cubic AgIn3 (space group Pm-3m, #221)
functional: MS0
remark: doubtful
D(E) averaged from about 0.4 eV below to about 0.4 eV above EF: 0.387 states/eV per atom

LaGa6 (space group P4/nbm)
functional: HSE06 hybrid DFT
D(E) averaged from about 0.4 eV below to about 0.4 eV above EF: 0.185 states/eV per atom

orthorhombic Sr3PtAl2InSn2 (space group Amm2, #38)
functional: DFT-LDA
D(E) averaged from about 0.4 eV below to about 0.4 eV above EF: 0.463 states/eV per atom

InGaSbBi (space group I212121)
functional: v2-sregTM
D(E) averaged from about 0.4 eV below to about 0.4 eV above EF: 0.076 states/eV per atom

monoclinic ZrTa2C3 (space group C2/c, #15), neutral H interstitial defect (H_i), 36 atoms/cell
functional: r2SCAN+SOC
D(E) averaged from about 0.4 eV below to about 0.4 eV above EF: 0.263 states/eV per atom

rhombohedral Cr2Hf2WC5 (space group R-3m, #166), Mo substitutional on W (MoW), 1 out of 4
functional: r2SCAN+rVV10
D(E) averaged from about 0.4 eV below to about 0.4 eV above EF: 0.307 states/eV per atom
spin polarization around the Fermi energy: 37.69 %
net magnetic moment of the simulation cell (spin only): 17.08 Bohr magnetons
maximum spin magnetic moment on a single atom: 2.250 Bohr magnetons

L12 FePd3 (space group Pm-3m, #221), As substitutional on Fe (AsFe), 1 out of 8
functional: r2SCAN meta-GGA
D(E) averaged from about 0.4 eV below to about 0.4 eV above EF: 0.721 states/eV per atom
spin polarization around the Fermi energy: -42.07 %
net magnetic moment of the simulation cell (spin only): 31.44 Bohr magnetons
maximum spin magnetic moment on a single atom: 3.608 Bohr magnetons

Hf6SiBi2 (space group P31m)
functional: BLYP
D(E) averaged from about 0.4 eV below to about 0.4 eV above EF: 0.602 states/eV per atom

Ti4Ru5Ga (space group P4/mmm), Al substituting for Ga, 1 in 4
functional: DFT (PBEsol)
D(E) averaged from about 0.4 eV below to about 0.4 eV above EF: 0.320 states/eV per atom

orthorhombic La2Rh4AgAs3 (space group C222, #21), Cu substitutional on Rh (CuRh) (site 2 of 3), 1 out of 12
functional: optB88-vdW
D(E) averaged from about 0.4 eV below to about 0.4 eV above EF: 0.569 states/eV per atom

SrCu2O3 (space group Cmmm), Ca substituting for Cu, 1 in 12
functional: DFT (PBEsol)
D(E) averaged from about 0.4 eV below to about 0.4 eV above EF: 0.307 states/eV per atom

Zr4Ti3N7 (space group P-1), neutral Ti-on-Zr antisite (site 1 of 2), 28-atom cell
functional: HSE06 hybrid DFT
D(E) averaged from about 0.4 eV below to about 0.4 eV above EF: 0.329 states/eV per atom

trigonal ordered Hf0.5Zr0.5C (space group P-3m1, #164), neutral Zr interstitial (Zr_i), 36 atoms/cell
functional: r2SCAN meta-GGA
D(E) averaged from about 0.4 eV below to about 0.4 eV above EF: 0.197 states/eV per atom

NbRh5Si (space group P4/mmm), neutral Rh-on-Nb antisite, 28-atom cell
functional: r2SCAN meta-GGA
D(E) averaged from about 0.4 eV below to about 0.4 eV above EF: 0.818 states/eV per atom

hexagonal V4InAlC2 (space group P-6m2, #187), Ga substitutional on In (Ga_In), 1 out of 4
functional: HSE06 hybrid DFT
D(E) averaged from about 0.4 eV below to about 0.4 eV above EF: 0.423 states/eV per atom

tetragonal Ag2CuSnS4 (space group I-4, #82), Bi substitutional on Sn (BiSn), 1 out of 4
functional: r2SCAN+D3(BJ)-ATM
D(E) averaged from about 0.4 eV below to about 0.4 eV above EF: 0.537 states/eV per atom

tetragonal Ca2AgGa6Sn (space group P-4m2, #115), neutral Sn-on-Ga antisite (SnGa) (site 3 of 4), 30 atoms/cell
functional: HSE06 hybrid DFT
D(E) averaged from about 0.4 eV below to about 0.4 eV above EF: 0.204 states/eV per atom

tetragonal NiRu8 (space group I4/mmm, #139)
functional: DFT (PBEsol)
D(E) averaged from about 0.4 eV below to about 0.4 eV above EF: 1.028 states/eV per atom

monoclinic Hf4Zr2CN5 (space group C2/m, #12)
functional: HSE06 hybrid DFT
D(E) averaged from about 0.4 eV below to about 0.4 eV above EF: 0.242 states/eV per atom

tetragonal KTiF2Cl2 (space group P4/mmm, #123), neutral K vacancy (VK), 24 atoms/cell
functional: HSE06 hybrid DFT
D(E) averaged from about 0.4 eV below to about 0.4 eV above EF: 0.173 states/eV per atom
spin polarization around the Fermi energy: 100 %
net magnetic moment of the simulation cell (spin only): 3 Bohr magnetons
maximum spin magnetic moment on a single atom: 0.591 Bohr magnetons

Hf2MoGa5 (space group I4/mmm), neutral N interstitial, 32-atom cell
functional: DFT (PBEsol)
D(E) averaged from about 0.4 eV below to about 0.4 eV above EF: 0.470 states/eV per atom

cubic HfMn4In (space group F-43m, #216), Ta substitutional on Hf (TaHf), 1 out of 4
functional: r2SCAN meta-GGA
D(E) averaged from about 0.4 eV below to about 0.4 eV above EF: 0.604 states/eV per atom
spin polarization around the Fermi energy: -5.36 %
net magnetic moment of the simulation cell (spin only): 52.7 Bohr magnetons
maximum spin magnetic moment on a single atom: 3.676 Bohr magnetons

orthorhombic Pt5Sn (space group Cmmm, #65), neutral Pt vacancy (VPt) (site 2 of 3), 36 atoms/cell
functional: HSE06 hybrid DFT
D(E) averaged from about 0.4 eV below to about 0.4 eV above EF: 0.562 states/eV per atom

orthorhombic HfTa2WSi2 (space group Fmm2, #42), Al substitutional on Si (AlSi), 1 out of 12
functional: HSE12s
D(E) averaged from about 0.4 eV below to about 0.4 eV above EF: 0.461 states/eV per atom

rhombohedral ordered W1.5Mo1.5Al (space group R32, #155), Ge substitutional on Al (GeAl), 1 out of 8
functional: vdW-DF-cx
D(E) averaged from about 0.4 eV below to about 0.4 eV above EF: 0.438 states/eV per atom

rhombohedral Mg2Sc2Pt3 (space group R-3m, #166), neutral Pt-on-Sc antisite (PtSc), 49 atoms/cell
functional: r2SCAN-L
D(E) averaged from about 0.4 eV below to about 0.4 eV above EF: 0.463 states/eV per atom

rhombohedral lithium hexachloroiridate(IV) (Li2IrCl6) (space group R-3, #148), S substitutional on Cl (SCl), 16.7% S substitution
functional: r2SCAN+rVV10
D(E) averaged from about 0.4 eV below to about 0.4 eV above EF: 0.058 states/eV per atom
spin polarization around the Fermi energy: -47.22 %
net magnetic moment of the simulation cell (spin only): 2 Bohr magnetons
maximum spin magnetic moment on a single atom: 0.724 Bohr magnetons

orthorhombic Rh6NiAl5 (space group Cmmm, #65)
functional: HISS
D(E) averaged from about 0.4 eV below to about 0.4 eV above EF: 0.190 states/eV per atom
spin polarization around the Fermi energy: -13.70 %
maximum spin magnetic moment on a single atom: 0.994 Bohr magnetons

Pd2Si (space group P31m), Sc substituting for Pd (4-fold site), 1 in 18
functional: HSE06 hybrid DFT
D(E) averaged from about 0.4 eV below to about 0.4 eV above EF: 0.176 states/eV per atom

CeNi2Al3 (space group P6/mmm), Lu substituting for Ce, 1 in 6
functional: WC
D(E) averaged from about 0.4 eV below to about 0.4 eV above EF: 1.300 states/eV per atom

rhombohedral Ta2CrFe3 (space group R-3m, #166), neutral Fe-on-Cr antisite (FeCr), 24 atoms/cell
functional: DFT (PBEsol)
D(E) averaged from about 0.4 eV below to about 0.4 eV above EF: 1.295 states/eV per atom
spin polarization around the Fermi energy: -8.52 %
net magnetic moment of the simulation cell (spin only): 6.565 Bohr magnetons
maximum spin magnetic moment on a single atom: 1.124 Bohr magnetons

tetragonal La5GeSe4 (space group I4/m, #87), neutral H interstitial defect (H_i), 30 atoms/cell
functional: DFT (PBEsol)
D(E) averaged from about 0.4 eV below to about 0.4 eV above EF: 0.467 states/eV per atom